DFT results

formula  space group  system  method  remark  result
chalcopyrite CdSnAs2  I-42d  +0.8% biaxial strain in the (110) plane  MACE-MPA-0+D3(BJ) (machine-learned potential)  -  strain energy per atom 0.832 meV/atom; mean in-plane normal stress in the tension-positive convention 0.592 GPa
Ga₂NAs  P3m1  +1% biaxial strain in the (11-20) plane  LDA  -  strain energy per atom 1.601 meV/atom; mean in-plane normal stress in the tension-positive convention 1.707 GPa
Hg₂Zn₃CdS₅Se  Cm  +3.6% biaxial strain in the (001) plane  r2SCAN  -  strain energy per atom 20.26 meV/atom; mean in-plane normal stress in the tension-positive convention 3.837 GPa
indium(II) sulfide  Pnnm  +1% biaxial strain in the (001) plane  r2SCAN  -  strain energy per atom 1.313 meV/atom; mean in-plane normal stress in the tension-positive convention 0.825 GPa
InPtZrLi  F4̄3m  +1% biaxial strain in the (001) plane  PBEsol  -  strain energy per atom 1.769 meV/atom; mean in-plane normal stress in the tension-positive convention 1.730 GPa
strontium zincate  R3̄m  -1% biaxial strain in the (10-10) plane  vdW-DF  -  strain energy per atom 1.597 meV/atom; mean in-plane normal stress in the tension-positive convention -1.333 GPa
AlScN₂  P3m1  -0.8% biaxial strain in the (0001) plane  r2SCAN  -  strain energy per atom 1.437 meV/atom; mean in-plane normal stress in the tension-positive convention -2.188 GPa
Al₂GaInO₆  R3̄  +1% uniaxial strain along [0001]  PET-OMAD-S (machine-learned potential)  -  strain energy per atom 0.812 meV/atom; uniaxial stress (tension positive) 2.416 GPa
Hg₄Zn₂Se₅Te  P3m1  +2% biaxial strain in the (10-10) plane  HISS  -  strain energy per atom 6.397 meV/atom; mean in-plane normal stress in the tension-positive convention 1.728 GPa
rhombohedral barium metatitanate  -  +1.6% biaxial strain in the (11-20) plane  TPSS  -  strain energy per atom 4.710 meV/atom; mean in-plane normal stress in the tension-positive convention 4.173 GPa
Na2CdSTe  P3m1  +2.25% shear strain between [1-100] and [0001]  MACE-MPA-0 (machine-learned potential)  -  strain energy per atom 0.470 meV/atom; shearing stress 0.244 GPa
HfK₂Cl₂I₄  C2/m  +2.4% uniaxial strain along [001]  SevenNet-0 (machine-learned potential)  -  strain energy per atom 0.765 meV/atom; uniaxial stress (tension positive) 0.244 GPa
calcium pyrotantalate  Fd3̄m  -1.5% uniaxial strain along [111]  PBEsol  -  strain energy per atom 2.463 meV/atom; uniaxial stress (tension positive) -4.100 GPa
CdInAlSe3Te  P1  +3.6% uniaxial strain along [100]  vdW-DF3-opt2  -  strain energy per atom 3.003 meV/atom; uniaxial stress (tension positive) 1.042 GPa
cobalt monosilicide  Pnma  +1% uniaxial strain along [010]  GFN1-xTB (tight binding)  doubtful: it relaxed to a cell whose proportions differ from the given one's by over 8%  strain energy per atom 0.225 meV/atom; uniaxial stress (tension positive) 0.616 GPa
Ga₄CdP₄Se  R3m  -0.5% uniaxial strain along [0001]  r2SCAN+SOC  -  strain energy per atom 0.263 meV/atom; uniaxial stress (tension positive) -0.774 GPa